1. rhombohedral Al2TlRbCl8 (No. 148): HSE06 calculated direct band gap 5.96 eV, calculated electronic band gap Eg with SOC included 5.56 eV, calculated lowest direct bandgap including spin-orbit interaction 5.59 eV